- GaN, nitrogen-boron pair (N$_{\mathrm{i}}$–B$_{\mathrm{Ga}}$), charge 0, spin 1/2, about Cs symmetry, nucleus: Ga with 4 N at 1.91 to 2.01 Å, 2.41 Å from the atom with the most spin, mean of 2 alike: r2SCAN on HSE06 geometries (remark: the isotropic part lacks core polarization; in a test radical the isotropic part was over 25% off the all-electron value) gallium-69 contact hyperfine constant 73.0 MHz, axial hyperfine coupling constant b of ⁶⁹Ga (with A∥ = a + 2b) 8.20 MHz
- NiSi2, (553) surface, fluorite structure, unreconstructed, terrace ending in a whole Si-Ni-Si layer, vicinal to (111), lowest-energy edge termination in PBEsol at midway chemical potentials, whose least coordinated atom is Ni with 6 neighbours, stoichiometric: r2SCAN+rVV10 on rescaled PBEsol geometries (remark: not checked against measurements) electron work function 4.76 eV
- freestanding Hf$_{0.5}$Zr$_{0.5}$O$_{2}$ membrane with (011) faces and 8 cation layers, derived from the polar oIII polymorph (Pca2_1), polar axis c, Hf and Zr in alternate planes, with 1 HF taken up on each face per 37 Å² cell: one-shot HSE06 on r2SCAN+rVV10 orbitals and geometries (remark: not checked against measurements) polymorph energy of the bulk from which the slab was cut, measured from the monoclinic (P21/c) bulk 66.1 meV per cation
- 4H-SiC, lithium interstitial (Li$_{\mathrm{i}}$): DD-RSH-CAM + a hydrogenic model with r2SCAN's band mass (remark: a lower state may be missing; this method missed its lab check) (+1/0) defect level above the top of the valence band 3.29 eV, (+1/0) defect level below the bottom of the conduction band 0.05 eV
- low quartz (SiO$_{2}$), hydrogen-carbon pair (H$_{\mathrm{i}}$–C$_{\mathrm{Si}}$), charge -1, C1 symmetry, local vibrational mode: the 6th highest of 6, in a phonon gap: r2SCAN meta-GGA (remark: its lab check passed, but had no case like this) ν$_{harm}$ 927 cm^-1, harmonic LVM frequency ω after D-for-H substitution at the defect 900 cm^-1, ω$_{harm}$ (¹²C → ¹³C at the defect's C) 911 cm^-1
- gaseous ZnH(SiMe3)⁺, doublet, cation of: hydrido(trimethylsilyl)zinc: ωB97X-D3(BJ) Zn(center)–H(ligand) distance 1.547 Å, distance between the zinc and silicon atoms 2.611 Å, H-Zn-Si bond angle 180 degrees
- hydroxylated monoclinic HfO$_{2}$(001) surface with a bridging OH density of 7.6 nm⁻², reaction O-H* + O-MoO2Cl* → (O)2MoO2* + HCl (later ligand exchange; following O-H* + MoO2Cl2 → O-MoO2Cl* + HCl; the grafted Mo is bonded to two O and one OH of the surface), 1.06 nm² cell: RPBE//r2SCAN+rVV10 (remark: r2SCAN+rVV10 missed its lab check on barriers; a lower path may exist; the products lie above the transition state; the saddle covers only part of the step) forward reaction barrier, E$_{a}$,fwd 0.73 eV, energetic span δE, max(E$_{j}$ − E$_{i}$) with state j after state i, desorption included 0.95 eV
- amorphous Al2O3 on amorphous InGaZnO4, O atom (bonded to 3 Al at 1.78 to 1.84 Å; 2.4 Å from the defect's centre; 5.3 Å into the amorphous Al2O3 from the interface) at an O vacancy (charge 0; 5.1 Å into the amorphous Al2O3 from the interface) in a stack: HSE06 ΔSCF (remark: atoms' shifts narrowly missed their lab check; one small model of the interface; the band offset between the layers probably has the wrong sign) O 1s chemical shift from the average binding energy in the bulk-like region of the amorphous InGaZnO$_{4}$ in the absence of the defect 0.54 eV
- one H substituting for O in amorphous In-Ga-Zn oxide (In:Ga:Zn = 2:3:1), mean over sites: HSE06 (relaxed in HSE06) (remark: a learned potential made the glass; not checked against measurements; in r2SCAN it would probably ionise first at some sites) lowest single-hop barrier from metal-bound H to hydroxyl, charge state +1 1.31 eV, minimum one-step diffusion barrier for H hopping between metal neighbors in the +1 charge state 1.27 eV
- cubic OsAl (Pm$\bar{3}$m, No. 221), F at a vacancy trap on the Os sublattice, F next to 2 Al, including the vacancy's formation, F taken from F2 gas, removed Os referred to the pure element: PBEsol on rescaled r2SCAN geometries (remark: not checked against measurements) heat of solution without zero-point correction -0.48 eV, dissolution energy with r2SCAN zero-point correction -0.48 eV
- amorphous InGaZnO4 of low density (4.75 g/cm³), Zn atom (neighbours O at 1.94, 1.98, 1.99 and 2.44 Å; H at 1.78 Å; nearest metal Ga at 2.92 Å; 1.78 Å from the defect) at an O vacancy holding two H (charge 0; as two H on metals; the missing O was bonded to 2 In and 1 Zn; nearest metals In at 2.1 Å, In at 2.5 Å, Zn at 2.5 Å, Zn at 2.6 Å and Zn at 3.7 Å): r2SCAN ΔSCF (remark: not checked against measurements; a learned potential made the glass) Zn 2p core-level shift (CLS) from the mean Zn binding energy in the pristine film 0.40 eV
- BH$_{3}$ adsorbed on the clean C54 TiSi$_{2}$(001) surface, coverage 0.64 per nm², intact: optB88-vdW (remark: not checked against measurements; may include a relaxation of the slab itself; the thin slab distorts; the surface is metastable, as it has a lower form; a bond of the surface opens) E$_{ad}$ referenced to 0.5 B$_{2}$H$_{6}$ -1.22 eV
- amorphous InGaZnO$_{4}$ capped with amorphous SiO$_{2}$ (model no. 2), N on O's site with added H (charge 0; 0.6 Å into the amorphous InGaZnO4 from the interface; nearest its centre are H at 0.5 Å, N at 0.5 Å and Zn at 2.1 Å) in a stack: PBEsol on HSE06 geometries (remark: atoms' shifts narrowly missed their lab check; one small model of the interface) initial-state O 1s core-level shift (CLS) in binding energy due to the defect for a single atom at 3.7 Å from its centre (higher in value of 2 inequivalent sites there) 0.05 eV, defect-induced initial-state O 1s core-level shift for one atom 3.8 Å from the defect center 0.02 eV, defect-induced initial-state Si 2p core-level shift for one atom 3.9 Å from the defect center 0.08 eV
- gas-phase reaction SiH(NMe2)3 + HF → SiHF(NMe2)2 + HNMe2: CCSD(T)//PBE0-D3(BJ) (remark: not checked against measurements) enthalpy change of the reaction at 298 K -88.1 kJ mol⁻¹
- C solute at the Σ9(114)[1$\bar{1}$0] STGB in fcc Cu, one solute atom per 1.08 nm²: RPBE (remark: the same calculation in r2SCAN missed its lab check) min E$_{seg}$ vs. interstitial solute in bulk Cu (E$_{seg}$ < 0: segregation favored) -0.37 eV
- Si, boron-gold pair (B$_{\mathrm{Si}}$–Au$_{\mathrm{Si}}$), charge +1, spin 1/2, about C3v symmetry, nucleus: Si with 4 Si at 2.35 to 2.38 Å, 7.92 Å from the atom with the most spin, mean of 3 alike: DD-PBE0 on HSE06 geometries (remark: sensitive to the k-mesh; rough, as it's sensitive to the k-mesh; the isotropic part lacks core polarization) A$_{iso}$(²⁹Si) -3.15 MHz, silicon-29 dipolar hyperfine coupling constant (A∥ − A$_{iso}$)/2 -1.27 MHz